Calculated properties

## tetragonal CaCuZnSn₂ (I4̄m2)
DFT-r2SCAN results
DOS(EF): 0.20 per eV per atom

## tetragonal BaAgGa₂Al (I4̄m2)
DFT-r2SCAN results
ε2 at 3 eV excluding the intraband (Drude) term: 13
ε2 at 5 eV excluding the intraband (Drude) term: 6.0

## hexagonal Ca₆GaSb₂ (P6̄2m)
r2SCAN+rVV10 results
magnetic moment: 0.11 μB per atom

## rhombohedral Ni₅Ti(PO₄)₆ (R3)
r2SCAN+U results
Drude plasma frequency: 0.65 eV
Fermi-surface rms average of vF: 1.04 ×10⁵ m/s
electrical resistivity times electron MFP: 130 ×10⁻¹⁶ Ω m²
smallest intraband plasma frequency: 0.65 eV
maximum plasma energy ħω_p: 0.66 eV
electrical resistivity times electron mean free path (ρ·λ) for transport along the best axis: 124 ×10⁻¹⁶ Ω m²

## PtPTe (Pbcn)
r2SCAN+rVV10 results
tellurium 5p occupation number per atom: 4.1
occupied Te 5p band center relative to the valence band maximum: -3.06 eV

## orthorhombic AcCuTh₂N₄ (Cmcm)
r2SCAN with spin–orbit coupling results
valence-band spin splitting Δv: 0.00 meV
valence-band spin-splitting coefficient α: 0.00 eV Å
conduction-band spin splitting: 0.00 meV
conduction band spin splitting parameter αc: 0.00 eV Å

## monoclinic BaB₂O₃(OH)₂ (P2/c)
DFT-HSE06 results
calculated E_gap: 6.71 eV

## rhombohedral Sr₃HoRhO₆ (R3̄c)
DFT-r2SCAN results
bulk modulus B: 119 GPa